DFT results

With PBEsol on r²SCAN geometries, we obtain for dissolved Ge in Ti2N (P42/mnm) (rich limits set by the pure elements or spontaneous vacancies, ignoring other compounds) (remark: not checked against measurements; a lower, disordered structure isn't counted; this route is in doubt) an equilibrium activation energy for diffusion by the interstitial mechanism, relative to its most stable site (Ti-rich limit) of 1.84 eV and an equilibrium activation energy for diffusion by the interstitial mechanism, relative to its most stable site (N-rich limit) of 2.25 eV.
Calculations on Mo dissolved in hexagonal Ti$_5$Si$_3$ (P6$_3$/mcm, hexagonal) (chemical potentials bounded by the elemental phases or spontaneous vacancy formation, competing compounds not considered) with DFT (r2SCAN) (remark: not checked against measurements; a lower, disordered structure isn't counted; this route is in doubt) yield an equilibrium activation energy for diffusion by the interstitial mechanism, relative to its most stable site (Ti-rich limit) of 3.18 eV and an equilibrium activation energy for diffusion by the interstitial mechanism, relative to its most stable site (Si-rich limit) of 4.48 eV.
With RPBE on r²SCAN geometries, we obtain for Mo dissolved in cubic ZrN (Fm$\bar{3}$m, cubic) (chemical potentials bounded by the elemental phases or spontaneous vacancy formation, competing compounds not considered) (remark: not checked against measurements) an equilibrium activation energy for diffusion by the interstitial mechanism, relative to its most stable site (Zr-rich limit) of 8.09 eV and an equilibrium activation energy for diffusion by the interstitial mechanism, relative to its most stable site (N-rich limit) of 10.06 eV.
With DFT (r2SCAN), we obtain for Al dissolved in hexagonal MoP (P$\bar{6}$m2, hexagonal) (chemical potentials bounded by the elemental phases or spontaneous vacancy formation, competing compounds not considered) (remark: not checked against measurements) an equilibrium activation energy for diffusion by the interstitial mechanism, relative to its most stable site (Mo-rich limit) of 5.57 eV and an equilibrium activation energy for diffusion by the interstitial mechanism, relative to its most stable site (P-rich limit) of 5.01 eV.
Calculations on Ru dissolved in cubic ZrC (Fm$\bar{3}$m, cubic) (chemical potentials bounded by the elemental phases or spontaneous vacancy formation, competing compounds not considered) with optB86b-vdW on r²SCAN geometries (remark: not checked against measurements) yield an equilibrium activation energy for diffusion by the interstitial mechanism, relative to its most stable site (Zr-rich limit) of 4.98 eV and an equilibrium activation energy for diffusion by the interstitial mechanism, relative to its most stable site (C-rich limit) of 6.16 eV.
Calculations on W dissolved in cubic TaC (Fm$\bar{3}$m, cubic) (chemical potentials bounded by the elemental phases or spontaneous vacancy formation, competing compounds not considered) with PBEsol on r²SCAN geometries (remark: not checked against measurements) yield an equilibrium activation energy for diffusion by the interstitial mechanism, relative to its most stable site (Ta-rich limit) of 11.43 eV and an equilibrium activation energy for diffusion by the interstitial mechanism, relative to its most stable site (C-rich limit) of 11.86 eV.
Calculations on In dissolved in tetragonal WSi$_2$ (I4/mmm, tetragonal) (chemical potentials bounded by the elemental phases or spontaneous vacancy formation, competing compounds not considered) with PBEsol on r²SCAN geometries (remark: not checked against measurements; may not be converged with the cell's size; a lower, disordered structure isn't counted; this route is in doubt) yield an equilibrium activation energy for diffusion by the interstitial mechanism, relative to its most stable site (W-rich limit) of 8.43 eV and an equilibrium activation energy for diffusion by the interstitial mechanism, relative to its most stable site (Si-rich limit) of 7.76 eV.
Calculations on dissolved Co in Nb (Im-3m) with optB86b-vdW on r²SCAN geometries (remark: the same calculation in r2SCAN missed its lab check) yield an equilibrium interstitial diffusion activation energy Q, measured from its lowest-energy site of 2.14 eV.
With optB86b-vdW on r²SCAN geometries, we obtain for Ni dissolved in cubic TiN (Fm$\bar{3}$m, cubic) (chemical potentials bounded by the elemental phases or spontaneous vacancy formation, competing compounds not considered) (remark: not checked against measurements) an equilibrium activation energy for diffusion by the interstitial mechanism, relative to its most stable site (Ti-rich limit) of 4.83 eV and an equilibrium activation energy for diffusion by the interstitial mechanism, relative to its most stable site (N-rich limit) of 5.90 eV.
Calculations on Al dissolved in hexagonal NbN (P$\bar{6}$m2, hexagonal) (chemical potentials bounded by the elemental phases or spontaneous vacancy formation, competing compounds not considered) with DFT (r2SCAN) (remark: not checked against measurements) yield an equilibrium activation energy for diffusion by the interstitial mechanism, relative to its most stable site (Nb-rich limit) of 8.07 eV and an equilibrium activation energy for diffusion by the interstitial mechanism, relative to its most stable site (N-rich limit) of 10.73 eV.
With PBEsol on r²SCAN geometries, we obtain for dissolved Ni in HfN (Fm-3m) (rich limits set by the pure elements or spontaneous vacancies, ignoring other compounds) (remark: not checked against measurements) an equilibrium activation energy for diffusion by the interstitial mechanism, relative to its most stable site (Hf-rich limit) of 5.39 eV and an equilibrium activation energy for diffusion by the interstitial mechanism, relative to its most stable site (N-rich limit) of 5.84 eV.
Calculations on dissolved W in TiSi2 (Fddd) (rich limits set by the pure elements or spontaneous vacancies, ignoring other compounds) with DFT (r2SCAN) (remark: not checked against measurements) yield an equilibrium activation energy for diffusion by the interstitial mechanism, relative to its most stable site (Ti-rich limit) of 3.92 eV and an equilibrium activation energy for diffusion by the interstitial mechanism, relative to its most stable site (Si-rich limit) of 5.51 eV.
Calculations on dissolved Sn in Ta2N (P-31m) (rich limits set by the pure elements or spontaneous vacancies, ignoring other compounds) with PBEsol on r²SCAN geometries (remark: not checked against measurements) yield an equilibrium activation energy for diffusion by the interstitial mechanism, relative to its most stable site (Ta-rich limit) of 6.81 eV and an equilibrium activation energy for diffusion by the interstitial mechanism, relative to its most stable site (N-rich limit) of 8.40 eV.
With optB86b-vdW on r²SCAN geometries, we obtain for dissolved W in MoSi2 (I4/mmm) (rich limits set by the pure elements or spontaneous vacancies, ignoring other compounds) (remark: not checked against measurements; may not be converged with the cell's size; this route is in doubt) an equilibrium activation energy for diffusion by the interstitial mechanism, relative to its most stable site (Mo-rich limit) of 8.42 eV and an equilibrium activation energy for diffusion by the interstitial mechanism, relative to its most stable site (Si-rich limit) of 9.80 eV.
Calculations on dissolved Ru in WC (P-6m2) (rich limits set by the pure elements or spontaneous vacancies, ignoring other compounds) with optB86b-vdW on r²SCAN geometries (remark: not checked against measurements) yield an equilibrium activation energy for diffusion by the interstitial mechanism, relative to its most stable site (W-rich limit) of 10.33 eV and an equilibrium activation energy for diffusion by the interstitial mechanism, relative to its most stable site (C-rich limit) of 10.82 eV.
With DFT (r2SCAN), we obtain for Pt dissolved in cubic CoSi$_2$ (Fm$\bar{3}$m, cubic) (chemical potentials bounded by the elemental phases or spontaneous vacancy formation, competing compounds not considered) (remark: not checked against measurements) an equilibrium activation energy for diffusion by the interstitial mechanism, relative to its most stable site (Co-rich limit) of 3.17 eV and an equilibrium activation energy for diffusion by the interstitial mechanism, relative to its most stable site (Si-rich limit) of 4.01 eV.